DFT results

CuIn₂Co₂ (R3m, No. 160) by DFT (PBEsol) => density of electronic states g(E) within roughly 0.2 eV on either side of the Fermi level 1.075 states/eV per atom, DOS spin polarization near E_F -57.25 %, maximum local spin moment 1.316 Bohr magnetons
MoZr₂C₂ (P-6m2, No. 187), lattice parameters set to Ti₂MoC₂ values by BEEF-vdW => density of electronic states g(E) within roughly 0.2 eV on either side of the Fermi level 0.305 states/eV per atom
PtEu (P6₃/mmc, No. 194) by PBEsol+U+SOC => density of electronic states g(E) within roughly 0.2 eV on either side of the Fermi level 0.399 states/eV per atom, maximum local spin moment 6.704 Bohr magnetons, maximum absolute m_orb over all atomic sites 0.066 Bohr magnetons
Ta3Ru (P4/mmm), +0.75% biaxial strain in the (001) plane by optPBE-vdW => density of electronic states g(E) within roughly 0.2 eV on either side of the Fermi level 0.465 states/eV per atom, Fermi velocity averaged over the Fermi surface 5.259 10⁵ m/s, elastic strain energy 2.246 meV atom⁻¹, mean in-plane stress σ_∥ (positive = tensile) 2.691 GPa
Au₃Ta (Pmmn, No. 59) by DFT (PBEsol) => density of electronic states g(E) within roughly 0.2 eV on either side of the Fermi level 0.327 states/eV per atom, G_VRH 68.31 GPa, Young's modulus E in the Hill approximation 184.6 GPa, Poisson's ratio (Voigt–Reuss–Hill average) 0.351, longitudinal acoustic velocity (polycrystalline average) 3.961 km/s, transverse wave speed c_T in a polycrystalline solid 1.898 km/s
Sn₄CuPd₂ (R-3m, No. 166), +2% (11-20) biaxial strain by DFT (PBEsol) => density of electronic states g(E) within roughly 0.2 eV on either side of the Fermi level 0.382 states/eV per atom, elastic strain energy 5.579 meV atom⁻¹, mean in-plane stress σ_∥ (positive = tensile) 2.057 GPa
AlB2 (P6/mmm), -1% uniaxial strain along [1-100] by DFT (PBEsol) => density of electronic states g(E) within roughly 0.2 eV on either side of the Fermi level 0.124 states/eV per atom, elastic strain energy 1.545 meV atom⁻¹, longitudinal stress in uniaxial tension (+) or compression (−) -5.834 GPa
CoIrMnGe (F-43m, No. 216) by r2SCAN+SOC => density of electronic states g(E) within roughly 0.2 eV on either side of the Fermi level 0.251 states/eV per atom, maximum local spin moment 3.524 Bohr magnetons, maximum absolute m_orb over all atomic sites 0.045 Bohr magnetons
Al₃PBi₂ (P4/mmm, No. 123) by r2SCAN meta-GGA => density of electronic states g(E) within roughly 0.2 eV on either side of the Fermi level 0.432 states/eV per atom
RuZrSi (P-62m, No. 189) by HSE06 hybrid DFT => density of electronic states g(E) within roughly 0.2 eV on either side of the Fermi level 0.333 states/eV per atom
Nb2S3Te, sheet, +1.6% uniaxial strain along a shortest lattice vector, other dimensions held by mBEEF => density of electronic states g(E) within roughly 0.2 eV on either side of the Fermi level 0.698 states/eV per atom, elastic strain energy 1.884 meV atom⁻¹, σ_2D (uniaxial, tensile positive) 1.367 N/m
NiCo4Ge2 (R-3m), +1.5% biaxial strain in the (0001) plane by AM05 => density of electronic states g(E) within roughly 0.2 eV on either side of the Fermi level 1.127 states/eV per atom, DOS spin polarization near E_F -37.38 %, maximum local spin moment 0.571 Bohr magnetons
B2 RhMn by BEEF-vdW => density of electronic states g(E) within roughly 0.2 eV on either side of the Fermi level 0.865 states/eV per atom, Fermi velocity averaged over the Fermi surface 3.658 10⁵ m/s, DOS spin polarization near E_F 76.91 %, maximum local spin moment 3.546 Bohr magnetons [observed: RhMn (tetragonal CuAu (L1_0) type, P4/mmm): ordered moment = 2.3 μB (for Mn, 77 K, neutron diffraction)]
MnHfC (P-62m, No. 189), -2.4% (0001) biaxial strain by HSE06 hybrid DFT => density of electronic states g(E) within roughly 0.2 eV on either side of the Fermi level 0.185 states/eV per atom
MoHfSr₂O₆ (Fm-3m, No. 225) by r2SCAN meta-GGA (remark: doubtful: a missing or small moment may come from starting with too little spin, or none) => density of electronic states g(E) within roughly 0.2 eV on either side of the Fermi level 0.448 states/eV per atom
MoZr₂Ca (P4/mmm, No. 123) by TM => density of electronic states g(E) within roughly 0.2 eV on either side of the Fermi level 0.926 states/eV per atom, Fermi velocity averaged over the Fermi surface 2.341 10⁵ m/s
ZnTi₂N (P6₃/mmc, No. 194), +2% (0001) biaxial strain by BEEF-vdW => density of electronic states g(E) within roughly 0.2 eV on either side of the Fermi level 0.501 states/eV per atom, elastic strain energy 9.744 meV atom⁻¹, mean in-plane stress σ_∥ (positive = tensile) 6.008 GPa
Cu2Ge (Fm-3m) by TM => density of electronic states g(E) within roughly 0.2 eV on either side of the Fermi level 0.385 states/eV per atom, Fermi velocity averaged over the Fermi surface 10.31 10⁵ m/s
PtIr₃ (I4/mmm, No. 139) by r2SCAN meta-GGA => density of electronic states g(E) within roughly 0.2 eV on either side of the Fermi level 1.136 states/eV per atom
Al₂Ni₃PtHf₂ (P3m1, No. 156) by HSE06 hybrid DFT => density of electronic states g(E) within roughly 0.2 eV on either side of the Fermi level 0.431 states/eV per atom
Ga₅N₃Sb₂ (R3m, No. 160) by MVS => density of electronic states g(E) within roughly 0.2 eV on either side of the Fermi level 0.184 states/eV per atom
Co₃CeB₂ (P6/mmm, No. 191), +3% equibiaxial strain in (0001), other strain components zero by PBEsol+SOC => density of electronic states g(E) within roughly 0.2 eV on either side of the Fermi level 0.761 states/eV per atom
Co₅Ru₄ (I4/mmm, No. 139) by GAM => density of electronic states g(E) within roughly 0.2 eV on either side of the Fermi level 1.422 states/eV per atom, DOS spin polarization near E_F -29.75 %, maximum local spin moment 1.904 Bohr magnetons
CdSe (Fm-3m), +1.5% uniaxial strain along [001] by r2SCAN meta-GGA => density of electronic states g(E) within roughly 0.2 eV on either side of the Fermi level 0.164 states/eV per atom, Fermi velocity averaged over the Fermi surface 3.107 10⁵ m/s, elastic strain energy 1.282 meV atom⁻¹, longitudinal stress in uniaxial tension (+) or compression (−) 1.307 GPa
In₂NAs (P3m1, No. 156) by DFT-LDA => density of electronic states g(E) within roughly 0.2 eV on either side of the Fermi level 0.231 states/eV per atom
BaIrF₆ (barium hexafluoroiridate(IV)) (R-3m, No. 166), +3% strain along the [11-20] axis, no transverse cell relaxation by DFT (PBEsol) => density of electronic states g(E) within roughly 0.2 eV on either side of the Fermi level 0.936 states/eV per atom, DOS spin polarization near E_F -97.94 %, maximum local spin moment 0.689 Bohr magnetons, elastic strain energy 2.272 meV atom⁻¹, longitudinal stress in uniaxial tension (+) or compression (−) 1.996 GPa
ZrWS₂Se₂ (P3m1, No. 156) by SCAN => density of electronic states g(E) within roughly 0.2 eV on either side of the Fermi level 0.292 states/eV per atom
Pb₄Sc₂Y (Immm, No. 71) by DFT (PBEsol) => density of electronic states g(E) within roughly 0.2 eV on either side of the Fermi level 0.577 states/eV per atom
In₄BaSb₂ (C2/m, No. 12), under +2.25% shear between [001] and [010] by mBEEF => density of electronic states g(E) within roughly 0.2 eV on either side of the Fermi level 0.282 states/eV per atom
MoNbSnS₆ (P3m1, No. 156) by DFT-LDA => density of electronic states g(E) within roughly 0.2 eV on either side of the Fermi level 0.379 states/eV per atom
AgSn2Se3 (Immm), +1% biaxial strain in the (001) plane by r2SCAN meta-GGA => density of electronic states g(E) within roughly 0.2 eV on either side of the Fermi level 0.344 states/eV per atom, elastic strain energy 1.401 meV atom⁻¹, mean in-plane stress σ_∥ (positive = tensile) 0.934 GPa
CuNiCo (P3m1, No. 156) by rMS-RPBEl => density of electronic states g(E) within roughly 0.2 eV on either side of the Fermi level 0.885 states/eV per atom, Fermi velocity averaged over the Fermi surface 3.469 10⁵ m/s, DOS spin polarization near E_F -64.44 %, maximum local spin moment 1.865 Bohr magnetons